Task: estimate the HSE06 result for In3P2SI (space group Pmn21).
Answer: theoretical band gap 1.0 eV